crystal	symmetry	case	functional	remark	result
γ-Ta₂Ba₄O₉	No. 176	-	PBEsol	-	heat of formation -3.04 eV atom⁻¹
Li2ZrO3	Cmmm	(010) surface, 14.2 Å film	r2SCAN	doubtful: the cell isn't fully relaxed	conduction band minimum below the vacuum level 2.06 eV
Ti4Nb4Rh	I4/mmm	-	PET-MAD-S 1.6 (machine-learned potential)	-	heat of formation -0.22 eV atom⁻¹
RuNi2Cu	R3m	(11-20) surface, 7.7 Å film	r2SCAN	-	computed energy band gap 0.00 eV
tetragonal AlW₄Nb₅	No. 123	-	BEEF-vdW	-	density of electronic states g(E) within roughly 0.2 eV on either side of the Fermi level 0.489 states/eV per atom
MoMnF5	C2/c	neutral Mn vacancy, 28-atom cell, from the pure elements	r2SCAN	doubtful: it includes the strain energy of another functional's geometry	energy of formation 3.24 eV
enargite (Cu₃AsS₄)	-	indium incorporated on the copper sublattice (site 2 of 2), 1 out of 12	HSE06	doubtful: it includes the strain energy of another functional's geometry	substitutional energy 1.37 eV
orthorhombic CdBe₂Se₃	No. 43	(010) slab, film 17.4 angstroms in thickness	r2SCAN	-	computed energy band gap 2.86 eV
alpha-SnS	No. 62	beryllium incorporated on the tin sublattice, 1 out of 16	AM05	doubtful: it includes the strain energy of another functional's geometry	substitutional energy -0.16 eV
Sc3InN4	I4/mmm	(100) surface, 4.5 Å film	LAK	-	conduction band minimum below the vacuum level 2.46 eV
tetragonal AuPO₄	No. 82	-	HSE06	-	computed energy band gap 3.32 eV
monoclinic ordered Hf₀.₄Zr₀.₆C	No. 12	(100) slab, film 19.0 angstroms in thickness	r2SCAN	-	work function 3.57 eV
monoclinic Zn₁₁MgY	No. 12	mid pair	r2SCAN+rVV10	-	density of electronic states g(E) within roughly 0.4 eV on either side of the Fermi level 0.219 states/eV per atom; pair interaction energy (negative = attractive) -0.042 eV
trigonal ZrAgKF₆	No. 149	-	HSE06	-	unit-cell parameter a 6.112 angstrom; unit cell dimension c 5.365 angstrom
CoNi4Cu3	P3m1	Ag substituting for Cu (next to 3 Co and 9 Cu), 16.7% Ag	HSE06	doubtful: differences from other cells or methods may come from unequal k-meshes, smearings or other settings	cell spin magnetic moment 11.3 μ_B
orthorhombic RhW	No. 51	(100) slab, film 8.8 angstroms in thickness	r2SCAN	-	surface formation energy 2.58 J/m2